{"compound": "aqueous cleavage of the Si-O bond of Si(OH)3-OSO2OH (a cluster model of SiO2 in sulfuric acid) by water (helped by H3PO4)", "system": "3 additional explicit water molecules, 1 M etchant, associative mechanism", "method": "r²SCAN-D4/SMD//B3LYP-D4", "remark": "this method missed its lab check", "Gibbs energy barrier at 25 °C (largest rise from the reactants or any minimum reached first) [kJ/mol]": 42.3, "log10 of the Eyring rate per bond in s⁻¹ (25 °C, 1 mol/L of etchant)": 5.4}
{"compound": "the gas-phase dissociative electron attachment e⁻ + AsFCl2 → AsCl2 + F⁻", "method": "B2GP-PLYP-D3(BJ)//ωB97X-D3(BJ)", "remark": "not checked against measurements", "thermochemical threshold energy at 0 K [eV]": 1.12}